Simulation summary

Crystal, System, Theory, Remark, Result
aqueous cleavage of the Si-Si bond of Si(OH)3-SiH2CH3 (a cluster model of carbon-doped silicon) by HF, "3 added explicit waters, c(etchant) = 1 mol/L, along the associative path", PBE0-D3(BJ)/SMD//B3LYP-D4, this method missed its lab check, "Gibbs energy barrier at 25 °C (largest rise from the reactants or any minimum reached first) 103.0 kJ/mol; log10 of the Eyring rate per bond in s⁻¹ (25 °C, 1 mol/L of etchant) -5.3"
Si–C bond cleavage by HF in the low-k organosilicate cluster model Si(OH)3-CH3 in aqueous solution, "4 further explicit waters, etchant at 1 mol/L, a second alternative to the lowest path found, dissociative path", ωB97M-V/C-PCM//B3LYP-D4, "this method missed its lab check; rough, as a constrained structure stands in for a saddle", Gibbs energy barrier at 25 °C (largest rise from the reactants or any minimum reached first) 187.9 kJ/mol